Mg-Si co-doped h-BN-like AlN (16.7% Mg, 16.7% Si of cation sites), constrained to be planar, epitaxially strained to the (0001) plane of the wurtzite phase at +3% biaxial strain, single Al32Mg8Si8N48 SQS by DFT-LDA (remark: not checked against measurements) → film energy relative to the wurtzite-type film 200.0 meV per formula unit